According to PBEsol, a tin dopant on a germanium site (site 3 of 3) in Sr2Pt3ZnGe4 (C222) (1 out of 12) has a substitution energy E_sub of -0.13 eV.